Calculations on tetragonal ScRh2Ni in P4/mmm, #123 with LDA yield a formation energy per atom of -0.55 eV/atom.
With optB86b-vdW, we obtain for tetragonal MgZn3Zr4Bi4 in I4mm, #107 a N(E) within ~0.4 eV of E_F of 0.488 states/eV per atom.